* ZnSrSbF in #129: r2SCAN+rVV10 net moment 0.00 μB/atom
* copper titanium selenide Cu2TiSe3 in #12: HSE06 net moment 0.00 μB/atom
* thorium osmium aluminum boride ThOs2Al2B in #123: r2SCAN net moment 0.00 μB/atom
* ordered Mg0.25Zn0.75S in #215: r2SCAN net moment 0.00 μB/atom
* Ta3SiN in #63: r2SCAN net moment 0.00 μB/atom
* tantalum selenide TaSe5 in #63: rev-vdW-DF2 net moment 0.00 μB/atom
* calcium gold silicide CaAu3Si in #129: r2SCAN net moment 0.00 μB/atom
* lithium vanadium fluoride Li4V2F9 in #165: r2SCAN (remark: the magnetic order is undecided) net moment 0.33 μB/atom
* strontium palladium antimonide Sr2Pd5Sb3 in #72: r2SCAN net moment 0.00 μB/atom
* lithium nitride LiN in #71: r2SCAN net moment 0.00 μB/atom
* SnSrGeO5 in #15: r2SCAN net moment 0.00 μB/atom
* CaYZn10 in Pmmm: r2SCAN net moment 0.00 μB/atom
* Au-Pb compound Au3Pb in #139: r2SCAN net moment 0.00 μB/atom
* zirconium nickel antimonide Zr6NiSb2 in #189: r2SCAN net moment 0.00 μB/atom
* Ir-Cu compound IrCu in #129: r2SCAN net moment 0.00 μB/atom
* bismuth tantalum oxide Bi4Ta2O11 in #2: HSE06 net moment 0.00 μB/atom
* Cs4P2Se9 in #15: r2SCAN+rVV10 net moment 0.00 μB/atom
* scandium niobium silicide ScNbSi in #129: r2SCAN (remark: the magnetic order is undecided) net moment 0.20 μB/atom
* ZnSiBi2 in #122: r2SCAN+rVV10 net moment 0.00 μB/atom
* LiAlC2O6 in #148: r2SCAN+U net moment 0.00 μB/atom
* Cu2MgSiTeSe3 in Cm: r2SCAN net moment 0.00 μB/atom
* scandium hafnium nitride ScHf3N in #156: r2SCAN net moment 0.00 μB/atom
* ordered Mg0.8Zn0.2O in #87: r2SCAN net moment 0.00 μB/atom
* Ir-Pt compound Ir5Pt in #123: r2SCAN net moment 0.00 μB/atom